Calculated properties

With HSE06, we obtain for HfMnSe4 (space group C2/m) a net magnetization of 0.50 μB/atom.